| Compound | Symmetry | Case | Method | Lowest zone-center optical phonon frequency (negative if imaginary) [cm⁻¹] |
|---|---|---|---|---|
| VNi | P21/m | +1.6% uniaxial strain along [010], other dimensions held | HSE12s | 49.50 |